{"formula": "an As vacancy with added F near the interface of Al2O3 on Ga-terminated GaAs(001)", "case": "1.7 Å into the GaAs from interface 1, the upper cation-terminated (001) face of GaAs against Al2O3", "xc": "HISS", "remark": "one site in one model; a metastable level in HSE06; the same calculation in HSE06 missed its lab check", "ε(+2/+1) − E_VBM, GaAs [eV]": 0.92}